## Na5Cl3Br2 (Immm)
GGA-PBEsol results
electron effective mass: 0.35 m_e

## Sr2HfTiO6 (Fm-3m), +0.8% biaxial strain in the (001) plane
GGA-PBE results
electron effective mass: 0.67 m_e

## AlB3As4 (P-43m)
LDA results
electron effective mass: 0.32 m_e

## Mg6Zn2Te7Se (Imm2)
GGA-PBEsol results
electron effective mass: 0.27 m_e

## BiSb3Se4Te2 (No. 160)
PBE+D3(BJ) results
remark: doubtful: the gap is so narrow that the bands may be inverted
electron effective mass: 0.15 m_e

## Ge3Si3N8 (No. 5)
GLLB-SC results
electron effective mass: 0.35 m_e

## TiZrPbCaO6 (No. 6), under biaxial strain of +3% in the (010) plane, other dimensions fixed
GGA-PBE results
remark: doubtful
electron effective mass: 1.09 m_e

## Ca4KAsO3 (No. 187), -2% isotropic strain within the (10-10) plane
GGA-PBEsol results
electron effective mass: 0.38 m_e